Simulation summary

| Compound | Symmetry | System | Theory | Remark | Result | expt. |
|---|---|---|---|---|---|---|
| monoclinic Ta2Fe4O9 | C2, no. 5 | - | r2SCAN+U | - | formation energy from the elements -2.29 eV per atom | - |
| monoclinic Bi2O5Se | Cc, no. 9 | - | r2SCAN+rVV10 | - | formation energy from the elements -1.23 eV per atom | Bi2O5Se (Aem2): formation enthalpy = -902.5 kJ/mol (298.15 K, determinations scatter widely, none recommended, solution calorimetry) |
| ScCrB3 | Cmcm | no spin | r2SCAN | - | formation energy from the elements -0.59 eV per atom | - |
| orthorhombic Cu3KI4 | I222, no. 23 | - | r2SCAN+rVV10 | - | calculated minimum direct band gap 2.61 eV | - |
| NdTaN2 | P63/mmc | - | PBE | - | bulk modulus B 227 GPa | - |
| triclinic hexasodium disilicate | P1, no. 1 | - | HSE06 | - | calculated minimum direct band gap 5.32 eV | - |
| tetragonal Cs2SiH2Br4 | P42/mnm, no. 136 | - | r2SCAN+rVV10 | - | calculated minimum direct band gap 4.32 eV | - |
| orthorhombic vanadium(IV) oxide | Pbca, no. 61 | - | r2SCAN+U | - | maximum on-site magnetic moment 0.81 μ_B; saturation magnetic polarisation J_s 0.38 T; E(lowest non-FM order) − E(FM) 22.8 meV per magnetic atom | - |
| orthorhombic Sc2BaOF6 | Amm2, no. 38 | - | r2SCAN | - | calculated minimum direct band gap 3.74 eV | - |
| monoclinic MnCuF4 | P21/c, no. 14 | - | r2SCAN | - | formation energy from the elements -2.36 eV per atom | - |
| tetragonal FeMnHf2 | P4/mmm, no. 123 | - | r2SCAN | - | magnetocrystalline anisotropy field from self-consistent r2SCAN calculations 29.6 T; self-consistent r2SCAN magnetic hardness parameter 7.63; (BH)max upper limit (r2SCAN, self-consistent) 13 kJ/m³; magnetisation μ_0M computed with the r²SCAN functional 0.25 T | - |
| hexagonal PdRb2F6 | P63mc, no. 186 | - | r2SCAN | - | energy required to liberate one F2 molecule 4.43 eV per molecule; first-stage gravimetric F2 release capacity 9.7 % | - |
| monoclinic disilver carbonate | C2/c, no. 15 | - | optB86b-vdW | - | net spin moment 0.00 Bohr magnetons per atom | - |
| half-Heusler GaPtTa | - | - | PBE | - | cell volume per atom 18.6 Å³ per atom | - |
| monoclinic ReCsBr4 | C2/c, no. 15 | - | r2SCAN+rVV10 | - | maximum on-site magnetic moment 2.46 μ_B; saturation magnetic polarisation J_s 0.00 T; E(lowest non-FM order) − E(FM) -112.8 meV per magnetic atom | - |
| monoclinic IrLiK3O4 | C2/m, no. 12 | - | r2SCAN | - | cell volume per atom 17.5 Å³ per atom | - |
| Na3Sc2V3O12 | Ia-3d | - | r2SCAN | - | calculated minimum direct band gap 3.60 eV | - |
| orthorhombic copper antimony disulphide | Pnma, no. 62 | - | an optimally tuned hybrid with spin-orbit coupling | - | calculated energy gap 1.60 eV | band gap = 1.5 eV (direct, p-type) |
| monoclinic TaLaSrO5 | C2, no. 5 | - | r2SCAN+rVV10 | - | calculated energy gap 4.16 eV | - |
| tetragonal ZrAcLiO4 | P4/nmm, no. 129 | - | PBEsol | - | ρ_calc 6.55 g cm⁻³ | - |
| rhombohedral CoBa2SbO6 | R-3m, no. 166 | - | r2SCAN | - | ρ_calc 6.64 g cm⁻³; E_coh 5.06 eV per atom; DOS(E_F) 0.172 per eV per atom | - |
| tetragonal Sn2InNaSb4 | I-42m, no. 121 | - | r2SCAN | - | formation energy from the elements -0.07 eV per atom | - |
| hexagonal TiK2Si3O9 | P63/m, no. 176 | - | r2SCANh | - | calculated energy gap 4.85 eV | - |
| orthorhombic Ni3Co2Pr | Pmma, no. 51 | - | r2SCAN | - | ρ_calc 8.48 g cm⁻³; decomposition energy ΔE_d (compound minus competing phases) 80 meV atom⁻¹; DOS(E_F) 0.63 per eV per atom | - |
| zincblende boron monophosphide | F-43m, no. 216 | - | r2SCAN | - | formation energy from the elements -0.48 eV per atom | formation enthalpy = -115.5 kJ/mol (cubic, 298 K) |
| hexagonal Nb3NaSe6 | P-62m, no. 189 | - | r2SCAN+rVV10 | - | formation energy from the elements -1.08 eV per atom | - |
| Th3Mn2Co2Si4 | I4mm | - | r2SCAN | - | ρ_calc 8.45 g cm⁻³; decomposition energy ΔE_d (compound minus competing phases) 14 meV atom⁻¹; E_coh 5.41 eV per atom; DOS(E_F) 0.67 per eV per atom | - |
| tetragonal CdPbF4 | I41/amd, no. 141 | - | r2SCAN | - | ρ_calc 7.29 g cm⁻³; decomposition energy ΔE_d (compound minus competing phases) 19 meV atom⁻¹; E_coh 3.74 eV per atom | - |
| trirutile-type Li2MoF6 | P42/mnm | - | r2SCAN+U | the magnetic order is undecided | maximum on-site magnetic moment 1.11 μ_B; saturation magnetic polarisation J_s 0.23 T; E(lowest non-FM order) − E(FM) 0.0 meV per magnetic atom | - |
| tetragonal TcLaNaH7 | P-421m, no. 113 | - | r2SCAN | - | cell volume per atom 11.2 Å³ per atom | - |
| LuOCl | Pmmn | - | G₀W₀@r2SCAN (with r2SCAN's spin-orbit coupling added) | - | calculated direct bandgap E_g,dir (G0W0 with SOC) 7.53 eV; calculated minimum direct gap minus fundamental gap from G0W0 with spin-orbit coupling 0.38 eV | - |
| rhombohedral Ni3LiF12 | R3, no. 146 | - | r2SCAN+U | - | maximum on-site magnetic moment 2.19 μ_B; saturation magnetic polarisation J_s 0.21 T | - |